DFT results

According to r2SCAN+rVV10, Sr6Mg2As2Te5 [R-3m] has an E$_{form}$ of -1.73 eV/atom.
According to r2SCAN+rVV10, RuW2Se4 [P-1] has an E$_{form}$ of -0.53 eV/atom.
According to r2SCAN, SrSi$_4$O$_9$ [No. 150] has an E$_{form}$ of -3.06 eV/atom.
At the r2SCAN level, Pr2CuO4 [Cmce] shows an E$_{form}$ of -2.75 eV/atom.
According to r2SCAN, Ni14CuZn5N4 [P4/m] has an E$_{form}$ of -0.16 eV/atom.
At the r2SCAN level, ThCu [Cmcm] shows an E$_{form}$ of -0.12 eV/atom.
At the PBEsol level, Zr$_3$GeO$_8$ [No. 121] shows an E$_{form}$ of -3.08 eV/atom.
According to r2SCAN, MgTiTeO6 [P321] has an E$_{form}$ of -2.31 eV/atom.
According to HSEsol, Ba$_{12}$Zn$_{11}$PdZr$_2$S$_{28}$ [No. 1] has an E$_{form}$ of -1.65 eV/atom.
According to r2SCAN, Hf$_8$Ti$_{24}$CuC$_{20}$S$_{16}$ [No. 160] has an E$_{form}$ of -1.27 eV/atom.
According to r2SCAN, Sc3Cu3Sb4 [I-43d] has an E$_{form}$ of -0.62 eV/atom.
At the r2SCAN level, Ti$_3$Co$_2$BeO [No. 227] shows an E$_{form}$ of -1.05 eV/atom.